Computed values

- YHSe [P-6m2]: r2SCAN B/G ratio 1.30, compressional wave velocity 5.61 km s⁻¹, transverse elastic wave velocity vt 3.46 km s⁻¹, mean sound velocity vm 3.81 km s⁻¹, Debye temperature 444 K, lower limit of lattice thermal conductivity 1.1 W/mK
- NiCo2IrSe8 [P2/m], 193Ir nuclear gamma resonance (NGR) spectrum: r2SCAN δ(Ir) relative to metallic Ir -0.89 mm/s
- Hf3GeAs2 [Immm]: r2SCAN maximum ρλ over the transport axes 13.6 ×10⁻¹⁶ Ω m²
- BaPb4Te5 [Immm]: r2SCAN+rVV10 average atomic basin volume of barium from Bader analysis 28.1 Å³, average atomic basin volume of lead from Bader analysis 28.4 Å³, average atomic basin volume of tellurium from Bader analysis 43.7 Å³
- Mn3Pd4Ag [Pmmm]: r2SCAN (remark: metallic, and in good metals electrons carry most of the heat) B/G ratio 2.29, compressional wave velocity 4.82 km s⁻¹, transverse elastic wave velocity vt 2.53 km s⁻¹, mean sound velocity vm 2.83 km s⁻¹, Debye temperature 341 K, lower limit of lattice thermal conductivity 0.90 W/mK
- Mg6AgIn5 [Cmmm]: r2SCAN width of the hyperbolic frequency range 0.00 eV, interband ε2 averaged over 800–2500 nm 32
- Rb4NaCuO2Se [P4/mmm]: r2SCAN+rVV10 average atomic basin volume of rubidium from Bader analysis 29.5 Å³, average atomic basin volume of sodium from Bader analysis 11.0 Å³, average atomic basin volume of copper from Bader analysis 26.2 Å³, average atomic basin volume of oxygen from Bader analysis 18.2 Å³, average atomic basin volume of selenium from Bader analysis 52.2 Å³
- MnSnCl4 [Pmn2_1]: HSE06 largest sphere-integrated Mn moment magnitude 4.38 Bohr magnetons
- Fr2PbBr2Cl2 [I4/mmm]: r2SCAN shifted to the HSE06 gap + SOC refractive index extrapolated to infinite wavelength 1.89, optical dielectric constant 3.57, index of refraction at 589 nm 2.03, Δn(λ → ∞) 0.015, double refraction for 589 nm light 0.057, threshold energy for direct absorption of 1 per micrometer 2.33 eV
- Sr3Bi2O [Cmcm]: r2SCAN+rVV10 width of the hyperbolic frequency range 2.11 eV, interband ε2 averaged over 800–2500 nm 1.4
- Nb3Sb(PO4)6 [R3]: r2SCAN mean atomic volume 14.5 Å³/atom
- Sc2RuGeSi [C2/m]: r2SCAN electronic density of states at the Fermi level N(EF) 0.52 per eV per atom
- CaLaPd5Si2 [P4/mmm]: r2SCAN mean atomic volume 18.0 Å³/atom
- YRhPt2 [P4/mmm]: r2SCAN interband ε2 at 0.5 eV 24, interband ε2 at 0.75 eV 32, interband ε2 at 1 eV 29, interband ε2 at 1.25 eV 33, interband ε2 at 1.5 eV 33, interband ε2 at 2 eV 14
- Zr2GaC [R-3m]: r2SCAN principal EFG component Vzz at the Zr site 3.67 ×10²¹ V/m², Zr quadrupolar asymmetry parameter ηQ 0.00, Zr quadrupolar coupling constant CQ (absolute value) 15.6 MHz, highest nuclear quadrupole resonance frequency of zirconium 4.69 MHz, principal EFG component Vzz at the Ga site -17.6 ×10²¹ V/m², Ga quadrupolar asymmetry parameter ηQ 0.00
- CaInSe2 [P4/mmm]: r2SCAN+rVV10 interband ε2 at 3 eV 9.6, interband ε2 at 5 eV 6.7
- Ti2MnCo5B2 [P4/mbm]: r2SCAN dNN(Co–B) 2.04 Å, dNN(Ti–B) 2.43 Å, dNN(Mn–Co) 2.44 Å
- La8As3SeS4 [R-3m]: r2SCAN+rVV10 interband ε2 at 3 eV 4.9, interband ε2 at 5 eV 5.8
- Mg14HfSb [Amm2]: r2SCAN Fermi-level DOS including spin-orbit effects 0.47 per eV per atom
- Fr2RbF3 [Immm]: r2SCAN conduction-band density-of-states effective mass 0.37 m_0, CB effective density of states at 300 K 5.7e+18 cm⁻³, gap to the next-higher conduction band 1.67 eV, mh* 2.0 m_0, DOS effective mass m*_DOS (holes) 6.5 m_0, effective valence band density of states (300 K) 4.2e+20 cm⁻³
- Sc2Co5SnB2 [P4/mbm]: r2SCAN (remark: metallic, and in good metals electrons carry most of the heat) B/G ratio 1.65, compressional wave velocity 6.59 km s⁻¹, transverse elastic wave velocity vt 3.81 km s⁻¹, mean sound velocity vm 4.23 km s⁻¹, Debye temperature 554 K, lower limit of lattice thermal conductivity 1.5 W/mK
- MnNi2Ge3 [Cmmm]: r2SCAN 4p orbital population per Ge atom (occupied states) 2.9, EF-referenced center of mass of the occupied Ge 4p partial DOS -3.92 eV
- Eu2Zn2As3 [C2/m]: r2SCAN dNN(Zn–As) 2.51 Å, shortest As–As bond length 2.58 Å, dNN(Eu–As) 3.03 Å
- LaIClF [R3m]: r2SCAN+rVV10 conduction-band density-of-states effective mass 16 m_0, CB effective density of states at 300 K 1.7e+21 cm⁻³, gap to the next-higher conduction band 0.04 eV, mh* 1.5 m_0, DOS effective mass m*_DOS (holes) 3.5 m_0, effective valence band density of states (300 K) 1.7e+20 cm⁻³